Computed values

In6Al2O in Fm-3m, #225 by DFT-PBEsol -> average volume per atom 22 Å^3/atom
Hf3Pd2Al3 in P-62m, #189 by r2SCAN+SOC -> mean density of states in a window of roughly ±0.2 eV centred on EF 0.530 states/eV per atom
RuMn2Al3 in P4/mmm by MVS -> total magnetic moment per atom 1.0 μ_B/atom
HfNi4Au in F-43m, #216 by SevenNet-l3i5 (machine-learned potential) (remark: without LO-TO splitting) -> top zone-centre optical mode 337 cm-1
IrMn3Ag2 in Pm, #6, -3% biaxial strain parallel to (001), zero out-of-plane strain by DFT-r2SCAN -> mean density of states in a window of roughly ±0.2 eV centred on EF 0.516 states/eV per atom, spin polarisation in the vicinity of the Fermi level -25.24 %, largest local magnetic moment (spin contribution) 4.118 μB, strain energy per atom 24.90 meV/atom, mean in-plane stress σ∥ (positive = tensile) -9.076 GPa
IrCuAl2 in Cmme, #67 by DFT-HSE06 -> average volume per atom 13 Å^3/atom
AuS in C2/m by DFT (LDA) (remark: doubtful: it relaxed to a cell whose proportions differ from the given one's by over 8%) -> average volume per atom 19 Å^3/atom
CsGaSe3 in Cc by DFT (LDA) (remark: doubtful: it includes the strain energy of another functional's geometry) -> E_form -0.8 eV per atom